DFT results

crystal & functional & remark & migration barrier of the pair of substitutional W and a vacancy on Mo sites (along [001]) [eV] & migration barrier of the pair of substitutional W and a vacancy on Mo sites (along [1-30]) [eV] & migration barrier of the W interstitial or interstitialcy (along [001]) [eV] & migration barrier of the W interstitial or interstitialcy (along [1-30]) [eV] \\
\hline
W diffusion along the Σ5(310)[001] symmetric tilt GB in bcc Mo & RPBE & the same calculation in r2SCAN missed its lab check & 1.42 & 1.58 & 0.84 & 1.26 \\